DFT results

ZnO(0001) (wurtzite, hydroxylated, 5.6 bridging OH/nm²), N atom (in C3H10NOSn; bonded to 2 C and Sn, and to Zn of the surface) of the adsorbed product of the step O-SnMe(NMe2)2* + H2O → O-SnMe(NMe2)(OH)* + HNMe2 (earlier: SnMe(NMe2)3 binds at O-H and loses NMe2 as HNMe2), adsorption density 0.92 nm⁻²
functional: PBEsol ΔSCF on r²SCAN+rVV10 geometries
remark: its lab check passed, but had no case like this; the slab has an unscreened polarization field; the slab's own field lowers the top's lines by roughly 0.2 eV against the substrate's; the product may have lower forms
N 1s BE (vs. E_vac of the adsorbate-free surface, one-point calibration to experiment): 401.95 eV

α-quartz SiO2 (P3221), Hf on Si's site next to interstitial Li, charge 0, spin 1/2, about C2 symmetry, nucleus: Hf with 4 O at 1.94 to 2.05 Å, part of the defect and with the most spin
functional: r²SCAN on HSE06 geometries
remark: this charge is never the stable one
local spin population from Voronoi analysis: 0.587 electrons

the reaction CH3C(O)CHC(CH2)O* → CH2C(O)CHC(CH2)O* + H* on Al/Ru-terminated RuAl(110)
functional: RPBE//rev-vdW-DF2
forward activation barrier from the adsorbed reactant: 0.47 eV

cubic boron monophosphide, B-site Sc (Sc_B)
functional: DD-RSH-CAM
nearest-neighbour distance d_NN of Sc (neighbour: P), charge +2: 2.32 Å
displacement of Sc from the lattice site in charge state +2: 0.82 Å
nearest-neighbour distance d_NN of Sc (neighbour: P), charge +1: 2.33 Å
displacement of Sc from the lattice site in charge state +1: 0.74 Å
nearest-neighbour distance d_NN of Sc (neighbour: P), charge 0: 2.27 Å
displacement of Sc from the lattice site in charge state 0: 0.94 Å